Calculated properties

crystal; space group; system; theory; remark; result
NiRh2Ga3; P4/mmm; -; BLYP; -; D(E) averaged from about 0.2 eV below to about 0.2 eV above E_F 0.515 states/eV per atom
Pd2AuAl; P4/mmm; -; HSE06; -; "D(E) averaged from about 0.2 eV below to about 0.2 eV above E_F 0.241 states/eV per atom; average band velocity magnitude at E_F 9.823 10⁵ m/s; Voigt–Reuss–Hill shear modulus 48.25 GPa; VRH-averaged elastic modulus E 131.4 GPa; elastic stiffness c11 203.9 GPa; elastic stiffness c12 126.4 GPa"
Cs2SiClBr5; I4mm; -; TASK; doubtful; harmonic mean of the directional hole effective masses 1.896 m_e
Hf2SnS2Se4; P3m1; +2% uniaxial strain along [11-20]; rVV10; -; "energy relative to the unstrained structure 3.146 meV per atom; stress along the uniaxial loading direction (positive for tension) 1.974 GPa"